Computed values

We ran r2SCAN+rVV10 on Pa₂SCl₈ [#12] and found that its electron effective mass m* is 15.00 m0.